Computed values

| formula | theory | remark | k_hop per path along the easiest direction (T = 25 °C) [s⁻¹] | k_hop per path along the easiest direction (T = 100 °C) [s⁻¹] | k_hop per path along the easiest direction (T = 250 °C) [s⁻¹] | k_hop per path along the easiest direction (T = 400 °C) [s⁻¹] |
|---|---|---|---|---|---|---|
| a single Mo adatom on W(110) with Ru in a quarter of its top layer | transition-state theory on PBEsol with r2SCAN+rVV10's prefactor | not checked against measurements; the added element's arrangement is assumed | 2.7e-06 | 0.011 | 150 | 28000 |